First-principles data

rocksalt sodium chloride by PBE => mean electron effective mass 0.40 m_e
BaSrTi<sub>2</sub>O<sub>6</sub> (BST50) in P4mm, No. 99, (001)-plane biaxial strain: +3%, cell clamped out of plane by rSCAN => mean electron effective mass 0.69 m_e
LiBPbO4 in I-4 by r²SCAN => mean electron effective mass 0.61 m_e
Mg4SSeTe2 in #8 by r²SCAN+D4 => mean electron effective mass 0.26 m_e
K<sub>4</sub>Na<sub>4</sub>SiGe<sub>3</sub>As<sub>8</sub> in C2, No. 5, biaxial ε<sub>∥</sub> = -3.6%, (001) plane by revPBE => mean electron effective mass 1.10 m_e
BaSnZr<sub>2</sub>O<sub>6</sub> in Pmm2, No. 25, biaxial ε<sub>∥</sub> = -3.6%, (010) plane by LDA => mean electron effective mass 0.83 m_e
PbGe4Se3Te2 in R3m by optB88-vdW => mean electron effective mass 0.22 m_e
Bi2ZrWO8 in C2, -1.2% biaxial strain in the (010) plane by PBEsol (remark: doubtful) => mean electron effective mass 0.85 m_e
KLaHf<sub>2</sub>O<sub>6</sub> in P4/mmm, No. 123 by PBE => mean electron effective mass 0.56 m_e
YScInN<sub>3</sub> in I4mm, No. 107 by optB86b-vdW (remark: doubtful) => mean electron effective mass 0.29 m_e
ZrO<sub>2</sub> (zirconium dioxide) in Pca2<sub>1</sub>, No. 29, biaxial ε<sub>∥</sub> = +3%, (100) plane by PBE (remark: doubtful) => mean electron effective mass 1.78 m_e
WMo<sub>3</sub>Te<sub>8</sub> in Pmm2, No. 25 by PBE (remark: doubtful) => mean electron effective mass 0.49 m_e
PbZrO<sub>2</sub>Se in P4mm, No. 99, (100)-plane biaxial strain: +2%, cell clamped out of plane by PBE (remark: doubtful) => mean electron effective mass 0.54 m_e
CdMg<sub>2</sub>ZnS<sub>3</sub>Se in Cm, No. 8, (001)-plane biaxial strain: +2.4%, cell clamped out of plane by r²SCAN => mean electron effective mass 0.21 m_e
PbZrO<sub>3</sub> (PZO) in P4mm, No. 99, biaxial ε<sub>∥</sub> = +3.6%, (100) plane by PBEsol => mean electron effective mass 0.34 m_e
defect chalcopyrite zinc gallium selenide, biaxial ε<sub>∥</sub> = +3%, (001) plane by GLLB-SC => mean electron effective mass 0.16 m_e
Pb<sub>3</sub>Ti<sub>2</sub>SnO<sub>9</sub> in Cm, No. 8, applied [001]–[010] shear of +3% by r²SCAN => mean electron effective mass 1.49 m_e
AuSbSSe in R3m, No. 160, at 2 GPa by PBEsol (remark: doubtful) => mean electron effective mass 0.20 m_e
Rb<sub>2</sub>PdF<sub>6</sub> in Fm-3m, No. 225 by PBEsol => mean electron effective mass 2.43 m_e
ScInNb<sub>2</sub>O<sub>8</sub> in P2, No. 3 by PBEsol => mean electron effective mass 1.81 m_e
SiO<sub>2</sub> (silica) in C2/c, No. 15, (001)-plane biaxial strain: -2.25%, cell clamped out of plane by PBE+D3 => mean electron effective mass 0.52 m_e; vs measured: SiO2 (amorphous): electron mass 0.5 m_e (film, tunnelling effective mass, thermally grown thin oxide, Fowler-Nordheim tunnelling)
Li<sub>2</sub>SrGeS<sub>4</sub> in I-42m, No. 121, biaxial ε<sub>∥</sub> = -0.8%, (001) plane by LDA => mean electron effective mass 0.40 m_e
Pb<sub>2</sub>SnTiO<sub>6</sub> in P4mm, No. 99 by PBEsol => mean electron effective mass 0.48 m_e
PbSn<sub>3</sub>O<sub>4</sub> in Cm, No. 8, at 2 GPa by rev-vdW-DF2 => mean electron effective mass 0.26 m_e
MgZrO<sub>3</sub> (magnesium zirconate) in P4mm, No. 99 by PBEsol => mean electron effective mass 0.44 m_e
wurtzite AlN in P63mc, -1% biaxial strain in the (10-10) plane by revPBE+D3(BJ) => mean electron effective mass 0.33 m_e
SrSnTi<sub>2</sub>O<sub>6</sub> in P4/mmm, No. 123 by PBEsol (remark: doubtful) => mean electron effective mass 0.60 m_e
Ba3B2As4 in P212121, +2% biaxial strain in the (010) plane by PBEsol (remark: doubtful) => mean electron effective mass 1.11 m_e
Cs<sub>2</sub>PbSnCl<sub>6</sub> in P4/m, No. 83, [110] axis strained uniaxially by -1% by PBE => mean electron effective mass 0.27 m_e
Ge<sub>2</sub>Sc<sub>2</sub>Se<sub>5</sub> in P-3m1, No. 164 by rev-vdW-DF2 => mean electron effective mass 0.24 m_e
Na<sub>2</sub>TiO<sub>3</sub> in C2/c, No. 15 by PBEsol => mean electron effective mass 2.57 m_e
ZnCdSi2O6 in Cm by PBEsol => mean electron effective mass 0.30 m_e